Simulation summary

Calculations on the (010) surface of CrB-type YGe (slab thickness = 10.8 Å) with PBE yield a density of states within about 0.2 eV of the Fermi level of 0.569 states/eV per atom.
With WC, we obtain for a neutral vacant N site in WC-type tungsten mononitride (36-atom simulation cell, W-rich chemical potentials) (remark: doubtful: it includes the strain energy of another functional's geometry) a formation energy of -0.42 eV.
With r2SCAN+D3(BJ), we obtain for an atomically thin sheet of indium sulfide (In$_2$S$_3$) (space group R$\bar{3}$m, rhombohedral) (3-layer slab) an ionization energy of 7.01 eV.
With LDA, we obtain for a neutral vacant Si site (site 8 of 8) in Ge1 Si2 (space group P3m1, trigonal) (cell size N$_{atoms}$ = 36) a calculated gap between filled and empty levels of 0.000 eV.
Calculations on an atomically thin sheet of As1 Ge1 Se1 with PBEsol yield an electron affinity of 3.79 eV.
As measured, bulk Bi2Te3 (R-3m) has a smallest direct gap of 0.18 eV. Calculations on an atomically thin sheet of bismuth telluride (Bi$_2$Te$_3$) (space group R$\bar{3}$m, rhombohedral) (3-layer slab) with HSE03 yield a calculated smallest direct gap of 0.662 eV.
With r2SCAN, we obtain for Li replacing Mg in H6 Mg2 Os1 (space group Fm$\bar{3}$m, cubic) (sublattice concentration 1/16) a net spin moment of the cell of 1 μB and a largest spin moment on one atom of 0.183 μB.
Calculations on the (100) surface of HfTiN2 (space group P4/nmm) (9.4 Å film) with PET-OMAD-S (machine-learned potential) yield a surface energy of 2.77 J/m2.
With r2SCAN, we obtain for Al replacing Mn in Mn1 Ni3 O4 (space group P2/m, monoclinic) (sublattice concentration 1/4) a net spin moment of the cell of 4.854 μB and a largest spin moment on one atom of 4.109 μB.
Experiment gives LiNbO3 (R3c) a band gap of 4.0 eV (trigonal). Calculations on ferroelectric lithium niobate with HSE06@PBE yield a calculated band gap of 5.45 eV.
Calculations on a sheet of Sb2SSeTe (space group R3m) (2 layers) with r2SCAN+D4 (remark: doubtful) yield an electron affinity of 5.61 eV.
With PBE, we obtain for In2GaAlSb4 (space group P-4m2) a lattice constant a of 4.545 Å and a lattice constant c of 12.87 Å.
Calculations on Ge1 Hf3 O16 Si2 Sn2 (space group Pmm2, orthorhombic) with PBEsol yield a formation energy of -2.61 eV/atom.
Calculations on Si replacing P in gallium phosphide (GaP) (space group P3m1, trigonal) (sublattice concentration 1/18) with MACE-MPA-0 (machine-learned potential) yield a substitution energy of 1.20 eV.
Calculations on Bi1 Pd1 Pt1 Sb1 (space group P3m1, trigonal) with MACE-MPA-0 (machine-learned potential) yield a bulk modulus of 102 GPa.
Calculations on an atomically thin sheet of ordered Sn$_{0.5}$Si$_{0.25}$Ge$_{0.25}$SeS with MACE-MPA-0 (machine-learned potential) yield an energy of mixing from Sn2SiGeSe8 and Sn2SiGeS8 as such sheets of -8.789 meV/atom.
Calculations on the (110) surface of Al1 Co1 Cu1 Ti1 (space group P4mm, tetragonal) (slab thickness = 7.9 Å) with PBE yield a density of states within about 0.2 eV of the Fermi level of 0.715 states/eV per atom.
With PBE, we obtain for a neutral vacant P site in ordered GaP$_{0.25}$As$_{0.75}$ (space group R3m, rhombohedral) (cell size N$_{atoms}$ = 32) a calculated gap between filled and empty levels of 0.000 eV.
With LDA+U, we obtain for Cl3 Cr2 F3 (space group R3, rhombohedral) (remark: doubtful) a hole mass (harmonic mean over directions) of 2.370 m_e.
Calculations on the (11$\bar{2}$0) surface of Ag1 In1 S1 Se1 (space group R3m, rhombohedral) (slab thickness = 3.8 Å) with PBEsol yield an electron affinity of 3.59 eV.
With PBE+D3(BJ), we obtain for ordered In$_{0.5}$Ga$_{0.5}$S$_{0.75}$Se$_{0.25}$ (space group Pm, monoclinic) (remark: doubtful: it includes the strain energy of another functional's geometry) a formation energy of -0.60 eV/atom.
With r2SCAN+rVV10, we obtain for Sb substituting for Se (site 3 of 3) in Hf2ZrS3Se3 (space group P3m1) (1 in 12) (remark: doubtful: the moment doesn't fit the electron count, so bands are partly filled on this k-mesh) a net spin moment of the cell of 0.556 μB and a largest spin moment on one atom of 0.137 μB.
With PBEsol, we obtain for a (001) surface slab of titanium disilicide (TiSi$_2$) (ca. 7 Å thick, outermost silicon exchanged for vanadium) a density of states within about 0.2 eV of the Fermi level of 1.248 states/eV per atom, a spin polarisation near the Fermi level of -15.56 % and a largest spin moment on one atom of 1.100 μB.
Measurements on MgCl2 (R-3m) find a density of 2.316 g/cm³ (293 K). Calculations on beta-magnesium chloride (space group P$\bar{3}$m1, trigonal) with PBE+D3(BJ) yield a density of 2.389 g/cm³, a mean distance to the nearest neighbour of 2.500 Å and a mean distance from Cl to its 3 nearest neighbours of 2.500 Å.
Calculations on Cl2 Ni1 O8 (space group R$\bar{3}$, rhombohedral) with LDA+U yield a net magnetic moment of 0.18 μB/atom.
With PET-OMat-S (machine-learned potential), we obtain for Ta1 W5 (space group P2/m, monoclinic) a volume of 16.4 Å³/atom.
With PBE, we obtain for Pt1 Si1 Ti1 (space group F$\bar{4}$3m, cubic) a volume of 17.1 Å³/atom.
Calculations on Y replacing Hf in Hf1 O4 W1 (space group P4/mmm, tetragonal) (sublattice concentration 1/4) with PBEsol yield a lattice constant a of 3.551 Å, a lattice constant c of 4.905 Å, a mean distance from the doped site to its 8 nearest neighbours of 2.287 Å and a change in volume per atom of 1.548 %.
Calculations on a neutral Ti vacancy in TiNbH4 (space group R-3m) (24-atom cell, from the pure elements) with PBEsol yield a formation energy of 2.52 eV.
With PBEsol, we obtain for the (11$\bar{2}$0) surface of Cs1 In1 O2 (space group P6$_3$/mmc, hexagonal) (slab thickness = 8.5 Å) an electron affinity of 1.84 eV.
Measurements on Ni3Sn2 (phase not stated) find a formation enthalpy of -157 kJ/mol (298 K). With PBEsol, we obtain for Ni3Sn2 (space group Pnma) a formation energy of -0.32 eV/atom.
With MACE-MPA-0 (machine-learned potential), we obtain for the (010) surface of Bi1 F2 N2 V1 (space group Cmmm, orthorhombic) (slab thickness = 11.3 Å) a surface energy of 0.11 J/m2.